Task: estimate the LDA result for Co₃TaAl₂ in Cm.
Answer: density of states within about 0.4 eV of the Fermi level 1.001 states/eV per atom and largest spin moment on one atom 0.000 μB

Q: What does r²SCAN give for Sn₂InAu in P6̄m2?
A: The lattice constant a is 4.410 Å, the lattice constant c is 12.33 Å, the density is 8.783 g/cm³ and the mean distance to the nearest neighbour is 2.909 Å.

Q: What does PBEsol give for Pd4PtGe in P-6m2 (on the lattice of Co4PtGe)?
A: The density of states within about 0.2 eV of the Fermi level is 0.564 states/eV per atom.

Task: estimate the AM05 result for InSc₂N₃ in Immm.
Answer: calculated smallest direct gap 1.576 eV